r2SCAN gives a neutral vacancy on the N sublattice (V$_{\mathrm{N}}$) in ZnGa$_{17}$N$_{18}$ in #8 (N-rich chemical potentials) a formation energy E$_f$ of -0.7 eV.
r2SCAN predicts that a neutral vacancy on the Zn sublattice (V$_{\mathrm{Zn}}$) in Sc$_2$AgZn in #225 (Zn-rich chemical potentials) has a formation energy E$_f$ of 1.7 eV.
PBEsol gives a neutral vacancy on the Fe sublattice (V$_{\mathrm{Fe}}$) in Fe$_4$Ni$_5$Al$_{10}$ in #87 (Fe-rich chemical potentials) a formation energy E$_f$ of 0.3 eV.
r2SCAN predicts that a neutral O vacancy in Ta3AsO10 in P1 (O-rich) has a formation energy E$_f$ of 2.4 eV.
r2SCAN gives a neutral vacancy on the N sublattice (V$_{\mathrm{N}}$) in HfTiN in #31 (N-rich chemical potentials) a formation energy E$_f$ of 4.2 eV.
r2SCAN predicts that a neutral C vacancy in TaNbC in P3m1 (C-rich) has a formation energy E$_f$ of 3.4 eV.
r²SCAN+rVV10 gives a neutral vacancy on the Te sublattice (V$_{\mathrm{Te}}$) in Sr$_2$CuAsTe in #194 (Te-rich chemical potentials) a formation energy E$_f$ of 4.2 eV.
r2SCAN gives a neutral vacancy on the Zn sublattice (V$_{\mathrm{Zn}}$) in HfIrZn in #63 (Zn-rich chemical potentials) a formation energy E$_f$ of 1.6 eV.
r2SCAN predicts that a neutral vacancy on the O sublattice (v$_{\mathrm{O}}$) in TaVO$_5$ in #62 (O-rich chemical potentials) has a formation energy E$_f$ of 4.5 eV.
r²SCAN+U predicts that a neutral vacancy on the O sublattice (V$_{\mathrm{O}}$) in Ti$_{24}$Ta$_2$O$_{53}$ in #5 (O-rich chemical potentials) has a formation energy E$_f$ of 0.7 eV.
r²SCAN+rVV10 gives a neutral Te vacancy in Na2HgTe in Fm-3m (Te-rich) a formation energy E$_f$ of 3.2 eV.
r2SCAN predicts that a neutral Si vacancy in Al2Si2Te7 in C2 (Si-rich) has a formation energy E$_f$ of 1.6 eV.
r2SCAN predicts that a neutral vacancy on the O sublattice (V$_{\mathrm{O}}$) in Bi$_3$Co$_3$O$_{11}$ in #201 (O-rich chemical potentials) has a formation energy E$_f$ of 0.6 eV.
r²SCAN+rVV10 gives a neutral vacancy on the Bi sublattice (V$_{\mathrm{Bi}}$) in La$_5$Au$_2$Bi in #140 (Bi-rich chemical potentials) a formation energy E$_f$ of 3.3 eV.
r2SCAN gives a neutral vacancy on the Pd sublattice (V$_{\mathrm{Pd}}$) in PdAl$_2$ in #229 (Pd-rich chemical potentials) a formation energy E$_f$ of 0.1 eV.
r²SCAN+rVV10 predicts that a neutral vacancy on the Te sublattice (V$_{\mathrm{Te}}$) in Li$_7$BiTe$_2$ in #71 (Te-rich chemical potentials) has a formation energy E$_f$ of 4.3 eV.
r²SCAN+U predicts that a neutral vacancy on the O sublattice (V$_{\mathrm{O}}$) in Li$_2$FeAlO$_4$ in #10 (O-rich chemical potentials) has a formation energy E$_f$ of 4.6 eV.
r2SCAN gives a neutral O vacancy in Ni7Ti9O24 in R3 (O-rich) a formation energy E$_f$ of 5.3 eV.
r2SCAN predicts that a neutral O vacancy in SbB4As3O16 in P-4 (O-rich) has a formation energy E$_f$ of 2.1 eV.
r2SCAN predicts that a neutral vacancy on the S sublattice (V$_{\mathrm{S}}$) in NaY$_2$PS$_2$ in #164 (S-rich chemical potentials) has a formation energy E$_f$ of 4.5 eV.
r²SCAN+rVV10 gives a neutral vacancy on the Al sublattice (V$_{\mathrm{Al}}$) in ordered AlSb$_{0.2}$As$_{0.8}$ in #82 (Al-rich chemical potentials) a formation energy E$_f$ of 4.1 eV.
r2SCAN predicts that a neutral vacancy on the Ca sublattice (V$_{\mathrm{Ca}}$) in CaRh$_3$Ge$_2$ in #74 (Ca-rich chemical potentials) has a formation energy E$_f$ of 4.1 eV.
r2SCAN predicts that a neutral vacancy on the N sublattice (V$_{\mathrm{N}}$) in CoMn$_4$N$_4$ in #139 (N-rich chemical potentials) has a formation energy E$_f$ of 0.5 eV.
r2SCAN predicts that a neutral vacancy on the Ni sublattice (V$_{\mathrm{Ni}}$) in Ta$_2$NiPt$_3$ in #47 (Ni-rich chemical potentials) has a formation energy E$_f$ of 1.8 eV.